DFT results

| Crystal | System | Functional | Remark | Result |
|---|---|---|---|---|
| amorphous gallium zinc oxide with an atomic Ga:Zn ratio of 5:1 | O atom (bonded to 2 Ga and 1 Zn; 3.47 Å from the defect) at interstitial H (charge -1; as a hydroxyl; nearest metals Ga at 2.3 Å, Ga at 2.4 Å, Ga at 2.6 Å, Ga at 2.7 Å and Zn at 3.1 Å) | DFT-r2SCAN | such values missed their lab check; a learned potential made the glass; metals trap two of the electrons | ¹⁷O quadrupole coupling C_Q (eQV_zz/h) 6.20 MHz; EFG tensor asymmetry 0.19 |
| amorphous indium zinc oxide with an atomic In:Zn ratio of 2:1 | O atom (bonded to 4 In; 3.60 Å from the defect) at an O vacancy holding one H (charge +1; as H on metal; the missing O was bonded to 4 In; nearest metals In at 1.9 Å, In at 2.4 Å, In at 2.4 Å, In at 2.8 Å and Zn at 3.5 Å) | LAK on r²SCAN geometries | such values missed their lab check; a learned potential made the glass | ¹⁷O quadrupole coupling C_Q (eQV_zz/h) -2.67 MHz |
| In2O3 in the amorphous state | O atom (bonded to 4 In; 3.69 Å from the defect) at interstitial H (charge +1; as a hydroxyl; nearest metals In at 2.6 Å, In at 2.6 Å, In at 2.6 Å, In at 2.7 Å and In at 2.8 Å) | LAK on r²SCAN geometries | such values missed their lab check; a learned potential made the glass | ¹⁷O quadrupole coupling C_Q (eQV_zz/h) -0.78 MHz |
| amorphous InGaZnO4 cooled from the melt at 270 K/ps | O atom (bonded to 1 In and 2 Ga; 2.63 Å from the defect) at interstitial H (charge +1; as a hydroxyl; nearest metals Ga at 2.4 Å, Zn at 2.5 Å, Ga at 3.2 Å, Ga at 3.3 Å and In at 3.4 Å) | LAK on r²SCAN geometries | such values missed their lab check; a learned potential made the glass | ¹⁷O quadrupole coupling C_Q (eQV_zz/h) 4.22 MHz |
| amorphous Ga-Zn oxide (Ga:Zn = 1:2) | O atom (bonded to 1 Ga and 2 Zn; 2.79 Å from the defect) at an O vacancy holding one H (charge -1; as H on metal; the missing O was bonded to 1 Ga and 2 Zn; nearest metals Zn at 1.5 Å, Ga at 1.6 Å, Zn at 1.9 Å, Ga at 3.2 Å and Zn at 3.2 Å) | HSE06 on r²SCAN geometries | such values missed their lab check; a learned potential made the glass; metals trap two of the electrons, and in HSE06 such forms are almost never as stable as charge +1; the sign means little, as η is near 1 | ¹⁷O quadrupole coupling C_Q (eQV_zz/h) 4.31 MHz |
| amorphous multicomponent oxide with In, Ga and Zn cations in a mole ratio of 1:4:1 | O atom (bonded to 1 In, 1 Ga and 1 Zn; 2.66 Å from the defect) at interstitial H (charge +1; as a hydroxyl; nearest metals Ga at 2.4 Å, In at 2.8 Å, Ga at 2.8 Å, Ga at 3.0 Å and In at 3.1 Å) | DFT-r2SCAN | such values missed their lab check; a learned potential made the glass | ¹⁷O quadrupole coupling C_Q (eQV_zz/h) -3.98 MHz; EFG tensor asymmetry 0.73 |
| amorphous multicomponent oxide with In, Ga and Zn cations in a mole ratio of 2:1:3 | O atom (bonded to 4 Zn; 2.97 Å from the defect) at interstitial H (charge -1; as H on metal; nearest metals Zn at 1.7 Å, Zn at 1.7 Å, Zn at 2.5 Å, Zn at 2.7 Å and In at 3.0 Å) | LAK on r²SCAN geometries | such values missed their lab check; a learned potential made the glass; usually not the lowest form at this charge; includes a lasting rearrangement of the glass | ¹⁷O quadrupole coupling C_Q (eQV_zz/h) -2.67 MHz |
| amorphous indium gallium oxide with an atomic In:Ga ratio of 1:5 | O atom (bonded to 1 In and 2 Ga; 3.45 Å from the defect) at interstitial H (charge +1; as a hydroxyl; nearest metals Ga at 2.4 Å, Ga at 2.6 Å, Ga at 2.9 Å, Ga at 2.9 Å and In at 3.1 Å) | HSE06 on r²SCAN geometries | such values missed their lab check; a learned potential made the glass; includes a lasting rearrangement of the glass | ¹⁷O quadrupole coupling C_Q (eQV_zz/h) 5.89 MHz |